Computed values

Within rev-vdW-DF2, the elementary step NH₂* → NH* + H* on β-Mo₂N(001) (Mo/N termination) (remark: this method missed its lab check) is found to have an activation barrier from the adsorbed reactant of 1.10 eV. molybdenum adatoms on the (111) face of molybdenum (in-plane cell area 1.2 nm²) was studied in rev-vdW-DF2, where its work function (0.8 per nm²) equals 4.26 eV, its mean Bader charge per adsorbate (0.8 per nm²) equals -0.17 e, its work function (5.8 per nm²) equals 4.20 eV, its mean Bader charge per adsorbate (5.8 per nm²) equals -0.10 e, its work function (17.5 per nm²) equals 4.21 eV and its mean Bader charge per adsorbate (17.5 per nm²) equals -0.03 e. the elementary step N₂H₄* → 2NH₂* on TiN(100) (N/Ti-terminated) was studied in rev-vdW-DF2 (remark: this method missed its lab check), where its activation barrier from the adsorbed reactant equals 0.41 eV and its energy of the transition state relative to the gas-phase reactant equals -0.68 eV. Within ωB97M-V//r2SCAN+rVV10, SiH4 adsorbed on diamond(111), with one H on each top C atom (coverage 1.14 per nm², intact) (remark: not checked against measurements) is found to have an adsorption energy (negative if bound) of -0.21 eV. the coincidence interface of Cu(111) with Al-terminated α-Al2O3(0001) (13:4 surface unit cells, twist angle 13.9°, in-plane strain in Al₂O₃ of -4.2% and -4.2%) was studied in PBEsol (remark: the same calculation in r2SCAN missed its lab check; an idealized interface; the partner is strained, as a thick film wouldn't be), where its work of adhesion equals 1.09 J/m² and its work of separation (each face keeping its interfacial atoms) equals 1.77 J/m². the gas-phase dissociation nPrSH → C2H5 + CH2SH (parent molecule: 1-propanethiol) was studied in CCSD(T)//ωB97X-D3(BJ) (remark: not checked against measurements), where its bond dissociation energy at 0 K equals 3.50 eV. Within PBE0-D3(BJ)//ωB97X-D3(BJ), the gas-phase dissociative electron attachment e⁻ + EtOH → C2H5⁻ + OH (parent molecule: ethanol) (remark: not checked against measurements) is found to have a thermochemical threshold energy at 0 K of 4.23 eV. The reaction N-H* + AlEt3 → N-AlEt2* + C2H6 (first ligand exchange) on AlN(101̄0) passivated with NH₂ on Al and H on N, one on each top-layer atom (A = 0.93 nm² per surface cell) was studied in r2SCAN+rVV10, where its Bader charge of the reacting H atom at the transition state equals 0.39 e, its Bader charge of the reacting Al atom at the transition state equals 2.42 e and its Bader charge of the reacting C atom at the transition state equals -0.46 e. Within HSE06 on r2SCAN geometries, SnO₂:Si (P42/mnm, 6.25% of the Sn sublattice, [Si] = 1.7×10²¹ cm⁻³) (neutral dopants in a periodic supercell, undoped r2SCAN lattice parameters, without SOC) (remark: not checked against measurements) is found to have a shift of the valence band edge on doping (aligned at the host's cores) of 0.198 eV, a spectral weight kept by the valence band edge of 87 %, a share of the valence band edge on Si of 0.0 %, a shift of the conduction band edge on doping (aligned at the host's cores) of -0.065 eV, a spectral weight kept by the conduction band edge of 99 % and a share of the conduction band edge on Si of 2.1 %. Within rev-vdW-DF2, adsorbed WO₂ on Si-terminated tetragonal WSi₂(112) (remark: this method missed its lab check; the surface itself rearranges) is found to have an adsorption energy (negative if bound) of -5.90 eV and a formation energy (against W(s), H2O(g) and H2(g)) of -1.58 eV. The reaction HfCl4 → HfCl3* + Cl* (dissociative adsorption) on bare rutile TiO2(110) (A = 1.15 nm² per surface cell) was studied in r2SCAN+rVV10 (remark: sensitive to the slab's thickness), where its Bader charge of the reacting Ti atom at the transition state equals 2.32 e, its Bader charge of the reacting O atom at the transition state equals -1.27 e, its Bader charge of the reacting Hf atom at the transition state equals 2.48 e and its Bader charge of the reacting Cl atom at the transition state equals -0.58 e. Within r2SCAN+rVV10, the reaction B-O + H2O → B-OH + H-O of one molecule with one B-O bond in amorphous Si₂₈B₆P₄O₇₅ (BPSG, 3 B : 2 P : 14 Si) (single representative site, bond length 1.35 Å, bond angle 142° at the leaving O, nearest neighbors 3 O for the attacked B and 1 B and 1 Si for the leaving O) (remark: this method missed its lab check on reaction energies; the glass is a bond-switching model) is found to have a reaction energy (from the free gas and the empty glass, negative if favourable) of -0.25 eV. A substitutional Zr impurity (ZrSi) in diamond cubic silicon (ground-state configuration in each charge state) was studied in HSE06, where its lowest principal value of the elastic dipole (positive if it expands the crystal) (charge 0) equals -7.8 eV, its middle principal value of the elastic dipole (positive if it expands the crystal) (charge 0) equals 9.6 eV and its highest principal value of the elastic dipole (positive if it expands the crystal) (charge 0) equals 9.6 eV. Within r2SCAN with spin–orbit coupling, cubic GaNi₂Sc in Fm3̄m, no. 225 (remark: not checked against measurements) is found to have a Fermi surface area summed over both spins of 34.9 Å⁻², a mean Fermi velocity of 5.14 ×10⁵ m/s and a density of states at the Fermi level of 0.577 states/(eV atom). Within LAK on r2SCAN geometries, an O atom (bonded to 4 Zn; 2.72 Å from the defect) at interstitial H (charge -1; as H on metal; nearest metals Zn at 1.7 Å, Zn at 1.7 Å, Zn at 2.6 Å, Zn at 2.6 Å and Zn at 2.7 Å) in amorphous In-Zn-O with In:Zn = 1:3 (remark: such values missed their lab check; a learned potential made the glass; usually not the lowest form at this charge; the sign means little, as η is near 1) is found to have a quadrupole coupling C_Q of ¹⁷O of -2.29 MHz. Within B2GP-PLYP-D3(BJ)//ωB97X-D3(BJ), the gas-phase dissociative ionization e⁻ + Si(CH2SiMe3)Cl3 → SiCl3⁺ + CH2SiMe3 + 2 e⁻ (remark: not checked against measurements) is found to have a thermochemical threshold energy at 0 K of 11.87 eV. an isolated pair of neutral Ar and Ca atoms (lowest electronic state found, relative to the separate atoms) was studied in scalar-relativistic PBE0 (remark: not checked against measurements), where its interaction energy (0.2 Å apart) equals 7095.0 eV, its interaction energy (0.25 Å apart) equals 4561.7 eV, its interaction energy (0.3 Å apart) equals 3070.8 eV, its interaction energy (0.35 Å apart) equals 2107.3 eV, its interaction energy (0.4 Å apart) equals 1499.0 eV and its interaction energy (0.45 Å apart) equals 1103.7 eV. Within r2SCAN+rVV10, the coincidence interface of Mo(110) with N-terminated TiN(111) (14:13 surface unit cells, twist angle 0.8°, in-plane strain in TiN of 0.2% and -2.7%) (remark: the same calculation in r2SCAN missed its lab check; an idealized interface) is found to have a work of adhesion of 5.50 J/m² and a work of separation (each face keeping its interfacial atoms) of 6.01 J/m². The perfect 60° dislocation in GaSb in F-43m (Burgers vector 1/2⟨110⟩, line along ⟨110⟩, glide plane (111), core structure: Ga core: glide set, with a 5/7 ring and a single period; Sb core: glide set, with a 5/7 ring and its core atoms paired along the line, dipole array with cores 21 Å apart) was studied in HSE06 on r2SCAN geometries (remark: not checked against measurements), where its line energy (core and elastic parts, mean of the Ga and Sb cores) equals 0.798 eV/Å. Within RPBE on r2SCAN+rVV10 geometries, the TiN/o-ZrO₂/TiN stack in short circuit ((001)-oriented Pca2_1 film, Ti-terminated (111) electrodes) (8 cation layers thick, TiN (NaCl structure) strained to the film's in-plane lattice, single-domain state, abrupt interfaces, polarization zero at cubic fluorite) (remark: not checked against measurements; a band edge is near the Fermi level in r2SCAN+rVV10, so carriers may spill into the film) is found to have an out-of-plane electric field in the film (negative if it opposes the polarization) of -3.0 MV/cm. monoclinic (P21/c) HfO₂ with Nb on 6.25% of cation sites and N on 3.12% of anion sites (σ = 0, single SQS configuration, Hf₃₀Nb₂O₆₂N₂) was studied in PBEsol, where its mean static permittivity (at fixed strain) equals 19.2, its lowest principal static permittivity (at fixed strain) equals 15.4, its middle principal static permittivity (at fixed strain) equals 20.4 and its highest principal static permittivity (at fixed strain) equals 22.0. Within r2SCAN+rVV10, lanthanum-doped Hf₀.₅Zr₀.₅O₂ in the polar Pca2_1 phase, La on 6.25% of cation sites with compensating V_O on 1.56% of O sites (Hf₁₅Zr₁₅La₂O₆₃ SQS (one configuration), (001) film, in-plane strain -2% biaxial, single domain, long axis labelled 1, polarization axis labelled 3 with its sense taken from the fluorite parent) (remark: functionals disagree widely) is found to have a clamped-ion piezoelectric constant e33 of 0.62 C/m² and an internal-strain part of the piezoelectric constant e33 of -0.62 C/m². Within HSE06, Fe at an interstitial site (Feᵢ) in baddeleyite-type hafnium oxide (charge +3, spin 3/2, about Ci symmetry, nucleus: Hf with 7 O at 2.02 to 2.24 Å and 1 Fe at 2.59 Å, 2.59 Å from the atom with the most spin, mean of 2 alike) (remark: hardly checked against measurements for such a metal; the isotropic part lacks core polarization) is found to have an isotropic ¹⁷⁷Hf hyperfine coupling a of -2.18 MHz and an axial ¹⁷⁷Hf hyperfine coupling b (A∥ = a + 2b) of -0.18 MHz. The removal of one surface atom as GaBr3(g) on restructured bare (010)-oriented beta-Ga₂O₃ surface after exchanging 5.1 × 10¹⁴ O atoms/cm² for 2 Br apiece (surface area of 1.37 nm² per cell) was studied in HSE06//r2SCAN+rVV10 (remark: not checked against measurements; a rebuilt layer, which a real surface needn't reach; an upper bound), where its removal energy (at the easiest site found, with any ligands taken from the surface) equals 0.05 eV.